According to r²SCAN-D4//ωB97X-D3(BJ), the gas-phase dissociation HfMe(NMe2)2 → Hf(NMe2)2 + CH3 (remark: not checked against measurements) has an energy required to break the bond at T = 0 K of 3.18 eV. According to r2SCAN, the bcc Mo(110)/B20 CoSi(001) interface (listed from the bottom up, matched at 8:3 surface cells, strained by up to 2.2%, each crystal's close-packed rows turned from the last one's by 10°) (remark: an idealized interface) has a Bader charge per area on the lower Mo (positive = electron loss) of 2.5 e/nm² and a net Bader charge per area of the upper CoSi of -2.5 e/nm². According to ωB97M-V//ωB97X-D3(BJ), gaseous RuF(NH2) (name: amidofluororuthenium) has an anion energy change on optimisation from the neutral molecule's geometry of -0.08 eV. According to r²SCAN on r²SCAN+rVV10 geometries, a free-standing (100) slab of monoclinic (P21/c) Hf0.5Zr0.5O2 with 6 cation layers (Hf and Zr in alternate planes, with 2 H2O taken up on each face per 27 Å² cell) (remark: not checked against measurements) has a relative energy ΔE taking the bulk m-phase (P21/c) and isolated H2O at 0 K as zero of -37.6 meV per cation. At the ωB97M-V//r²SCAN+rVV10 level, an inhibitor layer of butylphosphonic acid (bound by BuPO3H2 + OH* → PC4H10O3* + H2O) on OH-terminated amorphous TiO2 (4.1 OH nm⁻²) (1.46 nm² cell) (remark: r2SCAN+rVV10 missed its lab check on layers' densities and losses; one patch of a glass that a learned potential made) shows a ΔE_rxn per added molecule, 0 → 0.7 nm⁻² of -1.59 eV, a ΔE_rxn per added molecule, 0.7 → 1.4 nm⁻² of -1.25 eV, a ΔE_rxn per added molecule, 1.4 → 2 nm⁻² of -1.15 eV, a ΔE_rxn per added molecule, 2 → 2.7 nm⁻² of -1.65 eV, a ΔE_rxn per added molecule, 2.7 → 3.4 nm⁻² of -1.17 eV and a ΔE_rxn per added molecule, 3.4 → 4.1 nm⁻² of -0.13 eV. At the ωB97M(2)//PBE0-D3(BJ) level, the gas-phase reaction MgCl(NH2) → MgCl + NH2 (remark: not checked against measurements) shows a reaction enthalpy for bond cleavage at 298 K of 339.2 kJ mol⁻¹. According to ωB97M-V//ωB97X-D3(BJ), gaseous [AlF3]2 (name: aluminium trifluoride dimer) has a weight of Al-centered 3s orbitals in the rearranged anion's excess-electron orbital of 48 %, a weight of Al-centered 3p orbitals in the rearranged anion's excess-electron orbital of 29 %, a weight of F-centered 2p orbitals in the rearranged anion's excess-electron orbital of 13 %, an excess-electron orbital weight outside the occupied shells of the isolated atoms (rearranged anion) of 8 % and a square root of the mean-square radius of the rearranged anion's excess-electron orbital of 1.7 Å. According to HSE06 + Boltzmann transport with a constant mean free path, Zr2CuGe4 (Cmcm, orthorhombic) (r2SCAN structure, axes c < a < b) (remark: the same calculation in r2SCAN missed its lab check; so anisotropic that a polycrystal's value can lie far from the mean) has an ordinary Hall effect (OHE) coefficient in a weak a-axis magnetic field at 295 K (negative for electrons) of 10.9 ×10⁻¹⁰ m³/C, an ordinary Hall effect (OHE) coefficient in a weak b-axis magnetic field at 295 K (negative for electrons) of 2.45 ×10⁻¹⁰ m³/C, a low-field ordinary Hall coefficient R_H at 295 K for B ∥ c of 12.1 ×10⁻¹⁰ m³/C and an ordinary R_H at 295 K (low-field limit, directional average, negative if electron-like) of 8.48 ×10⁻¹⁰ m³/C. At the r²SCAN+rVV10 level, one Pb atom on free-standing graphene with a 21.8° tilt boundary of pentagons and heptagons (remark: this method missed its lab check) shows an E_sheet + E_free atom − E_sheet+atom at the most stable site of 0.81 eV, an E_TS (through-sheet penetration, free atom = 0) of 8.99 eV, an E_f at the lowest-energy site (μ_Pb = bulk Pb) of 2.30 eV, an E_f of the penetration transition state (μ_Pb = bulk Pb) of 12.09 eV, an energy of the most strongly bound site measured from the adatom state on the pristine sheet of -0.33 eV and an energy at the top of the pass-through path measured from the adatom state on the pristine monolayer of 9.46 eV. According to rev-vdW-DF2, the band of the Si-Si stretch of SiH3 bonded to Si (mixed with the motion of the slab's own bonds; one mode per cell) at the reacting site before the step SiH3* → SiH* + H2(g) (at two bonded surface atoms (Si-SiH3 and Si-H)) on Si(110) covered with hydrogen except at the reacting site (1.3 nm² cell) has a d_avg of the bonds involved in the stretching mode of 2.369 Å. According to rev-vdW-DF2 on r²SCAN+rVV10 geometries, a single Mo atom on free-standing graphene with an N-doped divacancy (4 rim C atoms replaced by N) (remark: the same calculation in r2SCAN+rVV10 missed its lab check) has an E_sheet + E_free atom − E_sheet+atom at the most stable site of 6.54 eV, an E_TS (through-sheet penetration, free atom = 0) of -6.05 eV, an energy of the most strongly bound site measured from the adatom state on the pristine sheet of -6.18 eV and an energy at the top of the pass-through path measured from the adatom state on the pristine monolayer of -5.69 eV. According to r²SCAN molecular dynamics, the recoil ejection of F from the surface of α-cristobalite SiO2(101) surface with 4.9 F atoms per nm² (kick along the outward normal to the F atom, which has 1 F-Si bond to the surface and is outermost, 1.63 nm² cell at 0 K) (remark: not checked against measurements; from the kinematics of one elastic head-on hit from behind, so not a sputtering threshold) has a kinematic minimum of the He ion energy for producing the threshold recoil of 14.2 eV, a kinematic minimum of the Ne ion energy for producing the threshold recoil of 8.18 eV, a kinematic minimum of the Ar ion energy for producing the threshold recoil of 9.36 eV, a kinematic minimum of the Kr ion energy for producing the threshold recoil of 13.6 eV, a kinematic minimum of the Xe ion energy for producing the threshold recoil of 18.5 eV and a threshold electron energy for knock-on ejection of 66.5 keV. At the r²SCAN with HSE06 band edges level, a Pt substitutional on Zr (Pt(Zr)) in monoclinic zirconia (P21/c, monoclinic) (with the pure elements as reservoirs) (remark: not checked against measurements) shows a formation energy (E_F = E_g/2) of 10.50 eV and a thermodynamically stable charge state at E_F = E_VBM + E_g/2 of 0.00 e. At the r²SCAN-D4//PBE0-D3(BJ) level, the gas-phase reaction AlBr3 → AlBr2 + Br (remark: not checked against measurements) shows a reaction enthalpy for bond cleavage at 298 K of 399.0 kJ mol⁻¹. According to HSE06 on r²SCAN geometries, a Zn atom (neighbours O at 1.89, 1.95, 2.00 and 2.01 Å; nearest metal Zn at 2.97 Å; 3.65 Å from the defect) at an O vacancy (charge +2; the missing O was bonded to 1 In, 1 Ga and 1 Zn; nearest metals Zn at 1.7 Å, In at 2.3 Å, Ga at 2.3 Å, Ga at 3.3 Å and Zn at 3.5 Å) in a-InGaZnO4 (low density, 4.75 g/cc) (remark: such values missed their lab check; a learned potential made the glass) has an electric quadrupole interaction constant C_Q(⁶⁷Zn) of -15.3 MHz and an asymmetry parameter of the nuclear quadrupole interaction of 0.59. At the r²SCAN+rVV10 level, the etch step *IrF5 + *F → IrF6(g) (the Ir is an adatom, and takes F from the terrace) on Ir(111) with 3.9 F per nm² on its terrace (1.02 nm² cell) (remark: the open-shell product is less sure) shows a ZPE(separated products) − ZPE(reactants) of 0.03 eV.